Within SevenNet-l3i5 (machine-learned potential), YZn2Zr [#225] is found to have an enthalpy of formation of -0.29 eV per atom.
Within BEEF-vdW, BeSe [#136] is found to have an enthalpy of formation of -0.72 eV per atom.
Within r2SCAN, BaF5Sc [#123] is found to have an enthalpy of formation of -4.18 eV per atom.
Cs2SN2 [R-3m] was studied in PET-MAD-S 1.6+D3(BJ) (machine-learned potential), where its enthalpy of formation equals -0.82 eV per atom.